Computed values

Task: estimate the optB88-vdW//rev-vdW-DF2 result for Co(CH₂CHCH₂)(CO)₃ on Co/Si-terminated CoSi(100) with 2.6 preadsorbed N(CH₃)₂ per nm² (lateral cell area: 1.56 nm²) (remark: the same calculation in rev-vdW-DF2 missed its lab check on clean surfaces; an adsorbed state may be short-lived).
Answer: E_ad (negative = bound) -1.62 eV and E_ads − E_ads(clean surface), positive if weaker 0.32 eV

Task: estimate the PBE0-D3(BJ)//ωB97X-D3(BJ) result for the protonolysis reaction SiH₂I₂(g) + (CH₃)₂NNH₂(g) → SiH₂INHN(CH₃)₂(g) + HI(g) (remark: the same calculation in ωB97M-V missed its lab check on activation energies; the saddle lies below the separated products).
Answer: activation enthalpy ΔH‡ at 298 K for the singlet pathway from isolated reactants 0.6 kJ/mol

Task: estimate the DD-RSH-CAM result for a Pt_Y center in rhombohedral YOF (remark: a further charge may be stable; the carriers may be the host's own; a charge may not be stable).
Answer: highest stable charge q 3 e

Task: estimate the HSE06 on r2SCAN+rVV10 geometries result for perovskite SrHfO₃ with 1 Bi and 1 Na both substituting for Sr per 8 formula units (lowest-energy config. found, stress σ = 0, s.g. P1) (remark: not checked against measurements; functionals give different space groups).
Answer: calculated band-gap energy 5.38 eV

Task: estimate the r2SCAN molecular dynamics result for a recoiling O atom in SiO₂ (α-quartz structure, bonded to 2 Si, 180-atom cell at 0 K) (remark: this method missed its lab check in oxides).
Answer: mean threshold displacement energy for any lasting damage, over 6 random directions 20.2 eV, minimum displacement threshold energy over 12 directions tested, for any lasting defect 12.5 eV, average E_d for Frenkel-pair formation, not necessarily of the PKA, over 6 random directions 21.3 eV and lowest TDE for a Frenkel defect, not necessarily of the recoiling atom, of 12 directions sampled 12.5 eV

Task: estimate the spin-polarized r2SCAN+rVV10 on geometries relaxed without spin result for an MFM capacitor of tetragonal (P4mm) BaTiO₃ (001) with its VN(001) top and bottom electrodes shorted (16 cation planes thick, ending in TiO2 below and BaO above, rock-salt VN strained to fit the film, abrupt single-domain model, at the top electrode) (remark: the same calculation in r2SCAN+rVV10 missed its lab check; carriers spilled into the film in r2SCAN+rVV10, so barriers and fields reflect a pinned band edge, not the interface; includes any change in the interface's bonding).
Answer: change in electron Schottky barrier height on polarization reversal (P away from minus toward the electrode) -0.33 eV

Task: estimate the r2SCAN+rVV10 result for the etch step (*Ge)2(*GeH)GeI + I(g) → (*Ge)2GeI2 + *GeH• (I• breaking the Ge-Ge dimer bond) on (2×1)-reconstructed Ge(100) carrying one H on every dimer atom (A = 1.28 nm² per surface cell) (remark: not checked against measurements; the radical is already chemically bound; without the halogen atom's spin-orbit coupling).
Answer: reactant adsorption energy before reaction (negative means binding) -0.84 eV

Task: estimate the DD-r2SCAN result for S on C's site in C [Fd-3m] (net spin 1 μB at charge +1 and 0 μB at charge 0) (remark: other motions may carry the capture; the carrier changes its orbital on the way; such barriers missed their lab check, and real ones can be far lower).
Answer: activation barrier for capture of an electron at charge +1, Marcus model 0.48 eV

Q: What does rev-vdW-DF2 give for NiI adsorbed on the (100) facet of NiAl with Al as the terminating layer?
A: The net Bader charge of the adsorbate is -2.00 e, the ΔΦ (after minus before adsorption) at one adsorbate per 1.0 nm² is 0.30 eV and the largest harmonic frequency of the adsorbed species is 231 cm^-1.

Task: estimate the G0W0@ωB97X-D3(BJ)//ωB97X-D3(BJ) result for gaseous SnCl2(OtBu) (name: (tert-butoxo)dichlorotin) (remark: not checked against measurements).
Answer: ionization energy of occupied level 25, counted from the highest, degenerate levels grouped 30.4 eV

Task: estimate the r2SCAN meta-GGA result for a Va_Al center in rhombohedral LaAlO₃ [R3̄c, #167] (overall spin moment 2 μB when the defect charge is +1, 1 μB when it is 0, metastable arrangement when it is 0) (remark: the same atoms are lower as another defect; from an extrapolated curve; such values missed their lab check).
Answer: ΔE_rel at q = +1, initial geometry q = 0 0.76 eV and Huang–Rhys factor in charge state +1, starting from the geometry of charge state 0 29

Q: What does HSE06 (relaxed in HSE06) + transition-state theory with r2SCAN prefactors give for H at an interstitial site in amorphous In-Zn oxide (In:Zn = 2:1 at. ratio) (168-atom supercell, sample 2) (remark: a learned potential made the glass; the activation energy is too high, to judge by measurements)?
A: The log10 of the pre-exponential factor of the diffusion coefficient in cm²/s, q = +1, from 100 to 400 °C is -0.5.

Q: What does r2SCAN+rVV10//rev-vdW-DF2 give for Hf(cyclo[CCHCHCHCH])Cl adsorbed on Hf/N-terminated HfN(100) (remark: the same calculation in rev-vdW-DF2 missed its lab check)?
A: The energy of formation from Hf(s), CH₄(g), HCl(g) and H₂(g) is 2.27 eV.

Q: What does r2SCAN+rVV10 give for a free-standing (001) slab of monoclinic (P21/c) Hf₀.₅Zr₀.₅O₂ with 6 cation layers (alternate Hf and Zr planes, 2×1 cell, no passivation, 1 Mg for Hf and 1 V_O per 53 Å² of cell area, dopants just beneath the outermost cation layer of the face with the lower vacuum level before doping) (remark: this method missed its lab check)?
A: The ΔE_seg from the slab center, negative if favorable is -0.450 eV per Mg.

Task: estimate the HISS result for a N_O center in anatase TiO₂ [I4₁/amd, #141] (overall spin moment 2 μB when the defect charge is +3, 1 μB when it is +2, metastable arrangement when it is +3) (remark: one charge is never the lowest (negative U); a lower electronic state was found; such values missed their lab check).
Answer: vertical emission energy for radiative electron capture at charge state +3 0.80 eV

Task: estimate the PBEsol (partly with r2SCAN force constants) + T-matrix and Boltzmann transport result for interstitial As in zinc-blende GaP [F-43m] (charge -1, no free-carrier scattering) (remark: the same calculation in r2SCAN missed its lab check on dopants that give free carriers; the defect's scattering is probably a little low; from a small supercell, whose images affect the defect strongly).
Answer: lattice thermal conductivity at room temperature for a defect concentration of 1 × 10¹⁷ cm⁻³ 94.9 W/(m·K), k_L (300 K, defect conc. 1e18 cm⁻³) 81.9 W/(m·K), phonon thermal conductivity at room temperature and a defect density of 1 × 10¹⁹ cm⁻³ 48.7 W/(m·K) and phonon thermal conductivity at room temperature and a defect density of 1 × 10²⁰ cm⁻³ 20.9 W/(m·K)

Q: What does HSE06 hybrid DFT give for a Ti_Al center in AlN (charge 0, spin 1/2, about Cs symmetry, nucleus: Al with 4 N at 1.88 to 1.90 Å, 3.16 Å from the atom with the most spin, mean of 2 alike) (remark: the isotropic part lacks core polarization)?
A: The a_iso(²⁷Al) is 8.59 MHz and the b(²⁷Al) = (A_∥ − A_iso)/2 is 0.91 MHz.

Task: estimate the HSE06-D3(BJ)//r2SCAN+rVV10 result for the reaction ZnEt2 → ZnEt* + Et* (dissociative adsorption) on bare Cu2O(111) (lateral cell size 1.24 nm²) (remark: not checked against measurements; includes a rearrangement of the surface; the reference surface relaxed to a lower form).
Answer: E_ads before reaction (negative = bound) -2.03 eV

Q: What does HSE06 hybrid DFT give for W on Hf's site next to interstitial H in monoclinic HfO2 [P21/c] (charge -1, spin 1, about C1 symmetry, nucleus: H with 1 W at 1.64 Å, part of the defect, 1.64 Å from the atom with the most spin)?
A: The weakest principal component of the ¹H hyperfine interaction is -22.9 MHz, the ¹H hyperfine parameter A_2 (principal values ordered by magnitude) is -52.8 MHz and the largest-magnitude principal value of the ¹H hyperfine tensor is -59.4 MHz.

Q: What does r2SCAN-D4//ωB97X-D3(BJ) give for the protonolysis reaction MoCl₄(g) + CH₃CH₂OH(g) → Mo(CH₃CH₂O)Cl₃(g) + HCl(g) (remark: the same calculation in ωB97M-V missed its lab check on activation energies; the saddle lies below the separated products)?
A: The enthalpic barrier at 298 K from infinitely separated reactants along the triplet reaction path is -15.9 kJ/mol.

Task: estimate the r2SCAN+rVV10 result for the ligand transfer F* + AlCl(CH3)2 → CH3* + AlFCl(CH3), which hands CH3 to the added Al atom (originally bonded to 5 F; already with 1 CH3 in place of as many F) on α-AlF₃(011̄2) decorated with a single added AlF₃ unit (A = 1.92 nm² per surface cell) (remark: the saddle covers only part of the step).
Answer: carbon-aluminum distance in the transition-state geometry, for the bond that forms 2.87 Å, aluminum-fluorine distance in the transition-state geometry, for the bond that forms 1.84 Å, aluminum-carbon distance in the transition-state geometry, for the bond that breaks 1.99 Å, F-Al distance at the transition state, a bond that the reaction breaks, shorter of two 1.76 Å, r‡(F-Al), longer of two cleaved bonds 3.49 Å and ν_imag of the transition state (lower bound) 57 cm^-1

Q: What does PBEsol on r2SCAN geometries give for Sn migration by the vacancy mechanism in RuSi [Pm-3m] (on Si's site, paired with a vacancy of Si) (remark: the same calculation in r2SCAN missed its lab check)?
A: The activation energy of diffusion at a fixed vacancy concentration is 2.23 eV.

Task: estimate the r2SCAN on HSE06 geometries result for an Ag_Si center in β-Si₃N₄ [P6₃/m, #176] (q = 0, S = 3/2, approximate Cs symmetry).
Answer: sum of Ag atomic spin populations 0.70 electrons, sum of N atomic spin populations 2.23 electrons and sum of Si atomic spin populations 0.07 electrons

Q: What does LAK on r2SCAN geometries give for a Zn atom (bonded to 4 O; 2.36 Å from the defect) at interstitial H (charge +1; as a hydroxyl; nearest metals Ga at 2.3 Å, Zn at 2.4 Å, Zn at 2.4 Å, Ga at 2.7 Å and Zn at 2.7 Å) in amorphous In-Ga-Zn-O (In:Ga:Zn = 1:3:2) (remark: such values missed their lab check; a learned potential made the glass)?
A: The ⁶⁷Zn C_Q is 21.4 MHz.